Simulation summary

Task: estimate the r2SCAN + one-dimensional multiphonon theory with HSE06 coupling result for a substitutional C impurity at the S site in 2H-WS2 (space group P63/mmc, no. 194) (M_tot = 0 μ_B at q = 0, M_tot = 1 μ_B at q = -1) (remark: from an extrapolated curve; other routes probably dominate; such values missed their lab check badly, and real capture can be far faster).
Answer: direct multiphonon electron capture cross-section at 300 K, charge state 0 1.5e-24 cm²

Task: estimate the r2SCAN + one-dimensional multiphonon theory with HSE06 coupling result for a substitutional In impurity at the Al site in sapphire (Al2O3) (M_tot = 1 μ_B at q = +1, M_tot = 0 μ_B at q = 0) (remark: one charge would lose its carrier to a band; depends on the cell's size; from an extrapolated curve; other routes probably dominate; such values missed their lab check badly, and real capture can be far faster).
Answer: direct NMP hole capture cross section, 300 K, charge state 0 8.9e-21 cm²